Simulation summary

ZnGa2TeSe3 in P1, T/K = 300; r2SCAN+rVV10; 50% thermal conductivity accumulation frequency at 100 nm grain size 48 1/cm; 90% thermal conductivity accumulation frequency at 100 nm grain size 86 1/cm
Zr2Ru3Sb2 in R3m, T/K = 600; r²SCAN; 50% thermal conductivity accumulation frequency at 100 nm grain size 98 1/cm; 90% thermal conductivity accumulation frequency at 100 nm grain size 178 1/cm
Ba3(PSe4)(PO4) in P-1, T/K = 300; r²SCAN; 50% thermal conductivity accumulation frequency at 100 nm grain size 36 1/cm; 90% thermal conductivity accumulation frequency at 100 nm grain size 148 1/cm
CuInSnSe4 in I-4, T/K = 600; r2SCAN+rVV10; 50% thermal conductivity accumulation frequency at 100 nm grain size 36 1/cm; 90% thermal conductivity accumulation frequency at 100 nm grain size 61 1/cm
Ba3GdRe2O9 in P63/mmc, T/K = 300; r²SCAN; 50% thermal conductivity accumulation frequency at 100 nm grain size 56 1/cm; 90% thermal conductivity accumulation frequency at 100 nm grain size 258 1/cm
EuBi2O4Cl in P4/mmm, T/K = 600; r²SCAN; 50% thermal conductivity accumulation frequency at 100 nm grain size 70 1/cm; 90% thermal conductivity accumulation frequency at 100 nm grain size 337 1/cm
AlSnSbO6 in P-31c, T/K = 300; r²SCAN; 50% thermal conductivity accumulation frequency at 100 nm grain size 124 1/cm; 90% thermal conductivity accumulation frequency at 100 nm grain size 295 1/cm
LaScS3 in Pnma, T/K = 600; r²SCAN; 50% thermal conductivity accumulation frequency at 100 nm grain size 65 1/cm; 90% thermal conductivity accumulation frequency at 100 nm grain size 264 1/cm
CoGa3 in P42/mnm, T/K = 600; r²SCAN; 50% thermal conductivity accumulation frequency at 100 nm grain size 67 1/cm; 90% thermal conductivity accumulation frequency at 100 nm grain size 250 1/cm
Cu4NiSi2S7 in P1, T/K = 300; r²SCAN; 50% thermal conductivity accumulation frequency at 100 nm grain size 48 1/cm; 90% thermal conductivity accumulation frequency at 100 nm grain size 71 1/cm
NaNbO2 in P63/mmc, T/K = 600; r²SCAN; 50% thermal conductivity accumulation frequency at 100 nm grain size 170 1/cm; 90% thermal conductivity accumulation frequency at 100 nm grain size 303 1/cm
MgZnHfO4 in Imma, T/K = 300; r²SCAN; 50% thermal conductivity accumulation frequency at 100 nm grain size 80 1/cm; 90% thermal conductivity accumulation frequency at 100 nm grain size 233 1/cm
BaLa2O4 in Cmcm, T/K = 300; r²SCAN; 50% thermal conductivity accumulation frequency at 100 nm grain size 74 1/cm; 90% thermal conductivity accumulation frequency at 100 nm grain size 172 1/cm
Ba3PtS2 in Immm, at 300 K; r2SCAN+rVV10; 50% thermal conductivity accumulation frequency at 100 nm grain size 48 1/cm; 90% thermal conductivity accumulation frequency at 100 nm grain size 102 1/cm
CuAl2Si2O7F2 in Pnma, T/K = 600; r²SCAN; 50% thermal conductivity accumulation frequency at 100 nm grain size 97 1/cm; 90% thermal conductivity accumulation frequency at 100 nm grain size 336 1/cm
SrAu2O4 in I41/a, at 600 K; r²SCAN; 50% thermal conductivity accumulation frequency at 100 nm grain size 66 1/cm; 90% thermal conductivity accumulation frequency at 100 nm grain size 166 1/cm
K2CdAu4S4 in Ibam, T/K = 300; r²SCAN; 50% thermal conductivity accumulation frequency at 100 nm grain size 21 1/cm; 90% thermal conductivity accumulation frequency at 100 nm grain size 83 1/cm
SrMn2S4 in Fdd2, at 300 K; r²SCAN; 50% thermal conductivity accumulation frequency at 100 nm grain size 48 1/cm; 90% thermal conductivity accumulation frequency at 100 nm grain size 136 1/cm
NiIn2GeO6 in R3, T/K = 600; r2SCAN+U; 50% thermal conductivity accumulation frequency at 100 nm grain size 79 1/cm; 90% thermal conductivity accumulation frequency at 100 nm grain size 202 1/cm
K3NpO4(OH)2·2H2O in P21/c, T/K = 300; r²SCAN; 50% thermal conductivity accumulation frequency at 100 nm grain size 40 1/cm; 90% thermal conductivity accumulation frequency at 100 nm grain size 152 1/cm
Ca2SnI6 in P-31m, at 300 K; r2SCAN+rVV10; 50% thermal conductivity accumulation frequency at 100 nm grain size 31 1/cm; 90% thermal conductivity accumulation frequency at 100 nm grain size 61 1/cm
NiSnF6 in R-3, at 300 K; r2SCAN+U; 50% thermal conductivity accumulation frequency at 100 nm grain size 73 1/cm; 90% thermal conductivity accumulation frequency at 100 nm grain size 167 1/cm
Y3NiAlS7 in P63, T/K = 300; r²SCAN; 50% thermal conductivity accumulation frequency at 100 nm grain size 50 1/cm; 90% thermal conductivity accumulation frequency at 100 nm grain size 125 1/cm
SrAlTaO5 in C2/c, at 600 K; r²SCAN; 50% thermal conductivity accumulation frequency at 100 nm grain size 91 1/cm; 90% thermal conductivity accumulation frequency at 100 nm grain size 481 1/cm
BaSiN2 in Cmce, T/K = 600; r²SCAN; 50% thermal conductivity accumulation frequency at 100 nm grain size 123 1/cm; 90% thermal conductivity accumulation frequency at 100 nm grain size 565 1/cm
BaSr4Au2O8 in I4/mmm, T/K = 600; r²SCAN; 50% thermal conductivity accumulation frequency at 100 nm grain size 62 1/cm; 90% thermal conductivity accumulation frequency at 100 nm grain size 287 1/cm
ScRhF6 in R-3, T/K = 600; r²SCAN; 50% thermal conductivity accumulation frequency at 100 nm grain size 77 1/cm; 90% thermal conductivity accumulation frequency at 100 nm grain size 299 1/cm
Cr3O4 in I41/amd, T/K = 600; r2SCAN+U; 50% thermal conductivity accumulation frequency at 100 nm grain size 125 1/cm; 90% thermal conductivity accumulation frequency at 100 nm grain size 277 1/cm
La2TeF4 in R-3m, T/K = 300; r²SCAN; 50% thermal conductivity accumulation frequency at 100 nm grain size 67 1/cm; 90% thermal conductivity accumulation frequency at 100 nm grain size 163 1/cm
double perovskite Sr2InOsO6, T/K = 600; r²SCAN; 50% thermal conductivity accumulation frequency at 100 nm grain size 69 1/cm; 90% thermal conductivity accumulation frequency at 100 nm grain size 533 1/cm
Ba2CaC6O6N6 in R-3, T/K = 600; r²SCAN; 50% thermal conductivity accumulation frequency at 100 nm grain size 62 1/cm; 90% thermal conductivity accumulation frequency at 100 nm grain size 172 1/cm
Na4Ga3Si3O12Br in P-43n, at 300 K; r²SCAN; 50% thermal conductivity accumulation frequency at 100 nm grain size 45 1/cm; 90% thermal conductivity accumulation frequency at 100 nm grain size 134 1/cm